Q: What does r²SCAN+U give for CoFeF6 (P-1, #2)?
A: The effective density of valence states at 300 K is 6.5e+20 per cm³, the distance to the next valence band of its spin is 0.32 eV and the distance to the valence top of the other spin is 0.41 eV.

Q: What does r²SCAN give for Pu(TeO3)2 (P21/c, #14)?
A: The effective density of valence states at 300 K is 4.8e+20 per cm³, the distance to the next valence band of its spin is 0.00 eV and the distance to the valence top of the other spin is 0.56 eV.

Task: estimate the r²SCAN+rVV10 result for C8H24Cl2CuN4O8 (P-1, #2).
Answer: effective density of valence states at 300 K 7.3e+20 per cm³, distance to the next valence band of its spin 1.33 eV and distance to the valence top of the other spin 0.94 eV

Q: What does r²SCAN give for TlReF6 (C2/m)?
A: The effective density of valence states at 300 K is 5e+20 per cm³, the distance to the next valence band of its spin is 0.03 eV and the distance to the valence top of the other spin is 2.15 eV.

Task: estimate the r²SCAN+U result for KNiFeF6 (P312, #149).
Answer: effective density of valence states at 300 K 3.9e+21 per cm³, distance to the next valence band of its spin 0.00 eV and distance to the valence top of the other spin 0.15 eV

Q: What does r²SCAN give for AmCm3V4O16 (C222)?
A: The effective density of valence states at 300 K is 6.6e+20 per cm³, the distance to the next valence band of its spin is 0.07 eV and the distance to the valence top of the other spin is 1.31 eV.

Task: estimate the r²SCAN+U result for Li3Mn2Cr2O8 (P-1).
Answer: effective density of valence states at 300 K 3.9e+19 per cm³, distance to the next valence band of its spin 0.97 eV and distance to the valence top of the other spin 0.95 eV

Task: estimate the r²SCAN+U result for Cs2WOF5 (I4mm).
Answer: effective density of valence states at 300 K 1.5e+21 per cm³ and distance to the next valence band of its spin 2.90 eV

Task: estimate the r²SCAN+U result for Cr2V2OF6 (Fd-3m, #227).
Answer: effective density of valence states at 300 K 2.1e+21 per cm³, distance to the next valence band of its spin 0.00 eV and distance to the valence top of the other spin 0.33 eV

Task: estimate the r²SCAN+U+rVV10 result for FeClF6 (P21, #4).
Answer: effective density of valence states at 300 K 1e+21 per cm³ and distance to the next valence band of its spin 0.07 eV

Q: What does r²SCAN+U give for V4OF11 (P1, #1)?
A: The effective density of valence states at 300 K is 9.9e+20 per cm³ and the distance to the next valence band of its spin is 0.02 eV.

Q: What does r²SCAN give for GdMo2SbO9 (C2/c, #15)?
A: The effective density of valence states at 300 K is 6.4e+20 per cm³, the distance to the next valence band of its spin is 0.00 eV and the distance to the valence top of the other spin is 0.00 eV.

Q: What does r²SCAN give for NaAmMo2O8 (I-4, #82)?
A: The effective density of valence states at 300 K is 2.8e+21 per cm³, the distance to the next valence band of its spin is 0.00 eV and the distance to the valence top of the other spin is 1.76 eV.

Q: What does r²SCAN+U+rVV10 give for V3O7 (trivanadium heptaoxide) (Pmmn, #59)?
A: The effective density of valence states at 300 K is 1.3e+21 per cm³, the distance to the next valence band of its spin is 0.00 eV and the distance to the valence top of the other spin is 1.67 eV.

Task: estimate the r²SCAN result for Cs2KGdF6 (I4/m, #87).
Answer: effective density of valence states at 300 K 3.1e+21 per cm³, distance to the next valence band of its spin 0.00 eV and distance to the valence top of the other spin 0.86 eV

Q: What does r²SCAN+U give for double perovskite Sr2ErMoO6?
A: The effective density of valence states at 300 K is 1.5e+20 per cm³, the distance to the next valence band of its spin is 0.00 eV and the distance to the valence top of the other spin is 1.85 eV.

Q: What does r²SCAN+U give for Mn3Fe2O8 (Pmn21, #31)?
A: The effective density of valence states at 300 K is 2e+20 per cm³, the distance to the next valence band of its spin is 0.00 eV and the distance to the valence top of the other spin is 1.50 eV.

Task: estimate the r²SCAN+U result for Mg30MnCrO32 (P4/mmm, #123).
Answer: effective density of valence states at 300 K 5.5e+20 per cm³ and distance to the next valence band of its spin 1.73 eV

Q: What does r²SCAN+rVV10 give for KAmGeS4 (P21, #4)?
A: The effective density of valence states at 300 K is 3.8e+20 per cm³, the distance to the next valence band of its spin is 0.00 eV and the distance to the valence top of the other spin is 0.58 eV.

Task: estimate the r²SCAN+rVV10 result for K2NaGdCl6 (Fm-3m, #225).
Answer: effective density of valence states at 300 K 6.4e+20 per cm³, distance to the next valence band of its spin 0.00 eV and distance to the valence top of the other spin 0.00 eV

Task: estimate the r²SCAN+U+rVV10 result for RbMgVBr6 (C2, #5).
Answer: effective density of valence states at 300 K 7.3e+20 per cm³, distance to the next valence band of its spin 0.01 eV and distance to the valence top of the other spin 0.46 eV

Q: What does r²SCAN+rVV10 give for Pb3EuI8 (R-3m, #166)?
A: The effective density of valence states at 300 K is 4.1e+20 per cm³, the distance to the next valence band of its spin is 0.00 eV and the distance to the valence top of the other spin is 2.22 eV.

Q: What does r²SCAN+U give for NiP4O11 (nickel ultraphosphate) (P21/c, #14)?
A: The effective density of valence states at 300 K is 1.3e+21 per cm³, the distance to the next valence band of its spin is 0.00 eV and the distance to the valence top of the other spin is 0.27 eV.

Task: estimate the r²SCAN result for K2PaNpN4 (P2/m, #10).
Answer: effective density of valence states at 300 K 5e+20 per cm³, distance to the next valence band of its spin 0.29 eV and distance to the valence top of the other spin 0.52 eV